Simulation summary

With LAK on r²SCAN geometries, we obtain for an O atom (bonded to 3 In and 1 Zn; 3.86 Å from the defect) at interstitial H (charge -1; as H on metal; nearest metals In at 1.8 Å, In at 1.8 Å, In at 3.2 Å, In at 3.5 Å and In at 3.6 Å) in amorphous In-Zn-O with In:Zn = 2:1 (remark: such values missed their lab check; a learned potential made the glass; usually not the lowest form at this charge; includes a lasting rearrangement of the glass) an electric quadrupole coupling constant C_Q of the O-17 nucleus of 1.85 MHz.

With RPBE//rev-vdW-DF2, we obtain for the elementary step CH3CH2OH* ⟶ CH3CHOH* + H* on a Ru(0001) surface precovered with 1,5-cyclooctadiene at 1.3 nm⁻² (1.59 nm² cell, cod: 1,5-cyclooctadiene) (remark: any barrier to entering the layer is left out) a transition-state energy relative to the gas-phase reactant of 1.11 eV.

With LAK on r²SCAN geometries, we obtain for GaN (P63mc) with Ca on 6.25% of the Ga sites (2.7×10²¹ cm⁻³) (periodic array of neutral dopants, at the undoped r2SCAN lattice, no spin-orbit coupling) (remark: not checked against measurements) a host-core-aligned shift of the conduction band minimum (CBM) with doping of 0.119 eV, a Bloch spectral weight of the CB edge of 94 %, a Ca share of the CB edge of 0.4 % and a conduction-band-edge spin splitting ΔEc (minority − majority) of 0.034 eV.

Calculations on a Ga vacancy near the interface of pseudomorphic In0.5Ga0.5As on InP(001) (2.3 Å into the In0.5Ga0.5As from interface 1, at a site bonded to 4 As) with r2SCAN (remark: one site in one model; one charge is only metastable; the defect moves or rebonds away from this site; not converged with the cell's size; the same calculation in HSE06 missed its lab check) yield a +3/+1 trap level above the In0.5Ga0.5As valence band edge of -0.43 eV, a +1/0 trap level above the In0.5Ga0.5As valence band edge of 0.43 eV, a +1/-2 trap level above the In0.5Ga0.5As valence band edge of 0.27 eV and a 0/-1 trap level above the In0.5Ga0.5As valence band edge of 0.28 eV.